compound	symmetry	functional	result
Ga5GeSb3Te	No. 1	r2SCAN+rVV10	mass per unit volume 5.52 g/cm3; E_hull (compound itself excluded from the hull) 6 meV/atom; cohesive energy 3.22 eV/atom
CuAsTe	Pnma	DFT-r2SCAN	mass per unit volume 5.96 g/cm3; E_hull (compound itself excluded from the hull) -5 meV/atom; cohesive energy 3.08 eV/atom; density of states at the Fermi level 0.18 per eV per atom
Ca23CrSn4O32	No. 10	r2SCANh	mass per unit volume 3.82 g/cm3; E_hull (compound itself excluded from the hull) 44 meV/atom
Ti5Ru6Al	No. 71	DFT-r2SCAN	mass per unit volume 8.49 g/cm3; E_hull (compound itself excluded from the hull) -4 meV/atom; cohesive energy 6.26 eV/atom; density of states at the Fermi level 0.23 per eV per atom